cubic AlNiRuMo (F4̄3m)
functional: HSE06
remark: doubtful: the cell is unstable against strain in DFT
C11: 118.5 GPa
C12: 274.7 GPa
C44: 97.40 GPa

rhombohedral CdCaBr₂ (R3̄m)
functional: PET-OMAD-S (machine-learned potential)
C11: 21.04 GPa
C12: 5.05 GPa
C13: 2.15 GPa
C33: 13.35 GPa
C44: -0.04 GPa

KRbTeSe (P3m1)
functional: PBEsol
C11: 28.43 GPa
C12: 16.18 GPa
C13: 2.53 GPa
C33: 38.51 GPa
C44: -2.60 GPa

tetragonal NaMg₄SbBi₂ (P4/mmm)
functional: PBEsol
remark: doubtful: the cell is unstable against strain in DFT
C11: 60.02 GPa
C12: 10.01 GPa
C13: 12.14 GPa
C33: 49.96 GPa
C44: -14.52 GPa

ScRbO2 (R-3m)
functional: PBEsol
remark: doubtful: the cell is unstable against strain in DFT
C11: 182.0 GPa
C12: 48.75 GPa
C13: 16.69 GPa
C33: 293.1 GPa
C44: -40.70 GPa

trigonal SnCu₂Au (P3m1)
functional: PET-OMat-S (machine-learned potential)
C11: 83.53 GPa
C12: 90.60 GPa
C13: 81.47 GPa
C33: 127.2 GPa
C44: -4.14 GPa

tetragonal Cu₂BiLaO₂Te₂ (P4mm)
functional: PBEsol
C11: 143.2 GPa
C12: 48.27 GPa
C13: 53.79 GPa
C33: 87.67 GPa
C44: -6.42 GPa

Ba2CuAl (R3m)
functional: PET-OMat-S (machine-learned potential)
C11: 12.12 GPa
C12: 8.12 GPa
C13: -0.03 GPa
C33: 0.78 GPa
C44: -0.68 GPa

tetragonal InAuBa₂O₄ (P4/mmm)
functional: PBEsol
remark: doubtful: the cell is unstable against strain in DFT
C11: 165.5 GPa
C12: 54.24 GPa
C13: 50.09 GPa
C33: 204.4 GPa
C44: -20.48 GPa

PbMoSe4 (I41/a)
functional: PET-OMat-S (machine-learned potential)
C11: 46.88 GPa
C12: 30.22 GPa
C13: 23.49 GPa
C33: 24.14 GPa
C44: 3.15 GPa

ZrPtZnIn (F-43m)
functional: SevenNet-l3i5 (machine-learned potential)
C11: 106.4 GPa
C12: 110.8 GPa
C44: 32.19 GPa

tetragonal AgV (P4/nmm)
functional: PBEsol
remark: doubtful: the cell is unstable against strain in DFT
C11: 292.9 GPa
C12: 91.20 GPa
C13: 114.6 GPa
C33: 211.1 GPa
C44: 16.08 GPa

tetragonal Ti₄CN₂ (I4/mmm)
functional: PBEsol
remark: doubtful: two programs disagree under PBEsol
C11: 461.2 GPa

YGaAs2 (P-4m2)
functional: PET-MAD-S 1.6 (machine-learned potential)
remark: doubtful: the cell is unstable against strain in DFT
C11: 84.85 GPa
C12: 23.78 GPa
C13: 46.78 GPa
C33: 92.70 GPa
C44: -30.96 GPa

tetragonal KN₃ (P4/mmm)
functional: PET-MAD-S 1.6 (machine-learned potential)
C11: 38.06 GPa
C12: 7.07 GPa
C13: 11.96 GPa
C33: 93.81 GPa
C44: 0.16 GPa

hexagonal Pt₂AsTe (P6̄m2)
functional: MACE-MPA-0 (machine-learned potential)
remark: doubtful: the cell is unstable against strain in DFT
C11: 171.9 GPa
C12: 134.0 GPa
C13: 104.2 GPa
C33: 218.2 GPa
C44: -1.38 GPa

cubic AlNaFr₂F₆ (Fm3̄m)
functional: PET-MAD-S 1.6 (machine-learned potential)
C11: 16.88 GPa
C12: 47.97 GPa
C44: 15.11 GPa

tetragonal CdGaZn₂Li (I4̄m2)
functional: PBEsol
remark: doubtful: the cell is unstable against strain in DFT
C11: 32.22 GPa
C12: 60.84 GPa
C13: 47.99 GPa
C33: 82.25 GPa
C44: 4.77 GPa

rhombohedral V₂CGe (R3̄m)
functional: PBEsol
remark: doubtful: the cell is unstable against strain in DFT
C11: 284.8 GPa
C12: 136.7 GPa
C13: 130.7 GPa
C33: 301.7 GPa
C44: -12.43 GPa

tetragonal AuCoP (P4/nmm)
functional: HSE06
remark: doubtful: the cell is unstable against strain in DFT
C11: 207.1 GPa
C12: 85.79 GPa
C13: 140.3 GPa
C33: 291.8 GPa
C44: -3.23 GPa

tetragonal Sn₄AuNi (P4/mmm)
functional: SevenNet-l3i5 (machine-learned potential)
C11: 81.96 GPa
C12: 63.75 GPa
C13: 45.38 GPa
C33: 69.13 GPa
C44: -3.94 GPa

RbCd2BO3Cl2 (R32)
functional: MACE-MPA-0 (machine-learned potential)
C11: 48.97 GPa
C12: 19.94 GPa
C13: 14.84 GPa
C33: 13.35 GPa
C44: -0.28 GPa
Γ-point frequency of the computational cell's topmost phonon branch: 1191 cm⁻¹

tetragonal NiLa₂O₂ (I4/mmm)
functional: PBEsol
remark: doubtful: the cell is unstable against strain in DFT
C11: 179.7 GPa
C12: 73.90 GPa
C13: 133.3 GPa
C33: -58.26 GPa
C44: 32.48 GPa

rhombohedral CuLiSc₂O₄ (R3̄m), SL with (m, n) = (1, 1)
functional: SevenNet-0 (machine-learned potential)
C11: 196.0 GPa
C12: 72.04 GPa
C13: 70.81 GPa
C33: 288.1 GPa
C44: -6.61 GPa

tetragonal Cd₃SnTe₄ (I4̄2m)
functional: PET-OMAD-S (machine-learned potential)
remark: doubtful: the cell is unstable against strain in DFT
C11: 41.72 GPa
C12: 35.55 GPa
C13: 34.56 GPa
C33: 40.58 GPa
C44: -151.9 GPa

YTiPdCu (F-43m)
functional: PBEsol
remark: doubtful: the cell is unstable against strain in DFT
C11: 129.4 GPa
C12: 99.62 GPa
C44: -23.51 GPa

rhombohedral SnCoBa₂ (R3m)
functional: PET-OMat-S (machine-learned potential)
C11: 34.09 GPa
C12: 19.74 GPa
C13: -0.46 GPa
C33: -2.12 GPa
C44: -0.79 GPa

cubic Mo₂NbHf (Fm3̄m)
functional: SevenNet-0 (machine-learned potential)
C11: 229.6 GPa
C12: 159.1 GPa
C44: -95.32 GPa

cubic RhRuTiGe (F4̄3m)
functional: HSE12
remark: doubtful: the cell is unstable against strain in DFT
C11: -175.7 GPa
C12: 456.5 GPa
C44: 94.02 GPa

tetragonal MgBaO₂ (P4/nmm)
functional: rigid-ion Morse (force field)
remark: doubtful: the cell is unstable against strain in DFT
C11: 119.3 GPa
C12: 133.8 GPa
C13: 30.09 GPa
C33: 163.4 GPa
C44: 25.26 GPa

tetragonal Al₄CuMo (I4/mmm)
functional: EAM (force field)
C11: 50.85 GPa
C12: 65.92 GPa
C13: 67.30 GPa
C33: 147.1 GPa
C44: 23.02 GPa

rhombohedral CuCaBaGe (R3m)
functional: PET-OMat-S (machine-learned potential)
C11: 55.57 GPa
C12: 5.04 GPa
C13: 9.15 GPa
C33: 28.33 GPa
C44: -16.59 GPa